| Formula | Space group | Case | Theory | Remark | Result |
|---|---|---|---|---|---|
| (1 0 0)-oriented Ag2HgSI2 surface | Cmc2_1, #36 | 20.3 Å film | r2SCAN+rVV10 | - | CBM depth below vacuum 4.25 eV |
| Hg3STe2 | Cm, #8 | - | SCAN | - | theoretical Eg 0.00 eV |
| (0 0 1)-oriented ScWN3 surface | P2_1/m, #11 | 15.0 Å film | PET-MAD-S 1.6 (machine-learned potential) | - | γ_surf 1.02 J m-2 |
| MgRhGa | P31m | neutral Rh vacancy (next to 6 Ga and 3 Mg), 27-atom cell, from the pure elements | PET-OMAD-S (machine-learned potential) | - | energy of formation 1.06 eV |
| Hg2CuTi-type Mn2CoGe | - | - | MACE-MPA-0 (machine-learned potential) | - | atomic volume 11.9 Å3/atom |
| (1 0 0)-oriented Lu2Au2In surface | P4/mbm, #127 | 7.7 Å film | r2SCAN | - | work function 3.74 eV |
| CaY2AlO | P4/mmm, #123 | neutral oxygen vacancy defect (VO), 30-atom cell, from the pure elements | PBEsol | - | energy of formation 7.04 eV |
| Ta5NbW | Cm, #8 | - | PET-OMAD-S (machine-learned potential) | - | atomic volume 17.3 Å3/atom |
| BaLa4 | I4/mmm | neutral La vacancy (next to 4 Ba and 8 La), 25-atom cell | r2SCAN | - | density of states within about 0.4 eV of the Fermi energy 1.551 states/eV per atom |
| PdGaAl | I4mm | - | HISS | - | theoretical Eg 0.00 eV |
| Li8IrO6 | R-3 | - | r2SCAN | - | density of states within about 0.4 eV of the Fermi energy 0.230 states/eV per atom; electron spin polarization in an energy window around EF -53.81 %; max. atomic spin moment ms 0.577 Bohr magnetons |
| (1 0 0)-oriented Mg2Cd3Se2Te3 surface | Imm2, #44 | 4.5 Å film | PBEsol | - | theoretical minimum vertical band gap 1.925 eV |
| (11-20)-oriented La3As2S surface | P-3m1, #164 | 12.8 Å film | HSE06 | - | work function 2.72 eV |
| (1 1 0)-oriented Ba4Mg3Ag surface | P4/mmm, #123 | 14.8 Å film | LDA | - | density of states within about 0.2 eV of the Fermi energy 0.853 states/eV per atom |
| Sc3In2Al3N8 | P2/m, #10 | tin-on-aluminum substitution (SnAl) (site 1 of 2), 1 in 6 | HSE06 | doubtful: it includes the strain energy of another functional's geometry | ΔE_sub 4.91 eV |
| ordered HfS1.5Te0.5 | - | neutral hafnium vacancy defect (VHf) (4-fold site) in a sheet, 36-atom cell, from the pure elements | HSE06 | doubtful: it includes the strain energy of another functional's geometry | energy of formation 6.58 eV |
| PdTl2Br5Cl | I4mm, #107 | - | r2SCAN | - | ΔEf -0.81 eV/atom |
| Sc2CrF8 | C2/m | (110) surface, 10.2 Å film | PET-OMat-S (machine-learned potential) | - | γ_surf 0.53 J m-2 |
| NiSnSb | R-3m | (0001) surface, 14.1 Å film | HSE06 | - | work function 4.62 eV |
| SrTl2O2 | R-3m | - | vdW-DF-cx | - | atomic volume 20.8 Å3/atom |
| Zn2Si2PAs3 | C2, #5 | - | PET-MAD-S 1.6+D3(BJ) (machine-learned potential) | - | atomic volume 20.5 Å3/atom |
| Ta3TeS | Cmcm, #63 | - | rMS-RPBEl | doubtful: it includes the strain energy of another functional's geometry | ΔEf -0.40 eV/atom |
| (1 1 0)-oriented CsCl-type TiRu surface | - | 8.6 Å film | r2SCAN | - | average nearest-neighbor distance 2.595 Å; film thickness t from the outermost nuclear positions 6.500 Å; closest atom–atom distance 2.533 Å |
| (1 1 0)-oriented LaYGa2 surface | P4/mmm, #123 | 5.1 Å film | PBEsol | - | γ_surf 1.04 J m-2 |
| Hg3ZnS2Se2 | Pmm2, #25 | bromine-on-selenium substitution (BrSe), 1 in 8 | HSE06 | - | theoretical largest Eg near the Fermi energy 0.492 eV; theoretical gap between the highest occupied and lowest unoccupied levels 0.000 eV |
| AuCuIn4 | P4/mmm | neutral Au vacancy, 24-atom cell, from the pure elements | HSE06 | doubtful: it includes the strain energy of another functional's geometry | energy of formation 1.23 eV |
| Sc2Bi2Sb2Te9 | Cm | sheet, 2 layers | HSE06+D3(BJ) | - | CBM depth below vacuum 4.05 eV |
| SrPtPd2As | C2/m | La substituting for Sr, 1 in 6 | BEEF-vdW | doubtful: it includes the strain energy of another functional's geometry | ΔE_sub -0.95 eV |
| FeCoAs | P-62m | Ru substituting for Fe, 1 in 9 | PBEsol | - | ΔE_sub 0.13 eV |
| Ti5Ge3 | P6_3/mcm, #193 | lithium-on-germanium substitution (LiGe), 16.7% Li | LDA | - | density of states within about 0.4 eV of the Fermi energy 0.929 states/eV per atom |
| C15 TiCo2 | Fd-3m | Ge substituting for Ti, 12.5% Ge | r2SCAN+rVV10 | - | density of states within about 0.4 eV of the Fermi energy 0.997 states/eV per atom; electron spin polarization in an energy window around EF -34.97 %; total spin moment ms of the cell 17.02 Bohr magnetons; max. atomic spin moment ms 1.532 Bohr magnetons |
| Ba2Au3CuAs4 | C222 | Li substituting for Au (5-fold site), 1 in 9 | r2SCAN+SOC | doubtful: it includes the strain energy of another functional's geometry | ΔE_sub -0.55 eV |